Simulation summary

| crystal | case | functional | remark | energy of the transition state with respect to the separated reactants [eV] | surface reaction barrier starting from the adsorbed state [eV] | transition-state destabilization by the inhibitor (positive if raised), inhibited minus uninhibited surface at their respective best sites [eV] | adsorbed-product state energy with respect to the isolated reactants [eV] |
|---|---|---|---|---|---|---|---|
| a-SiO$_2$ (4.1 OH/nm²) | reaction MoOF4 → MoOF3* + F* at a full inhibitor layer of acetic acid (bound by AcOH + OH* → C2H3O2* + H2O; 3.4 per nm²), less one molecule per cell,, simulation cell cross-section 1.45 nm² | r2SCAN+rVV10 | not checked against measurements; one patch of a glass that a learned potential made; the slab has a lower form | 0.38 | 1.48 | 0.63 | 0.14 |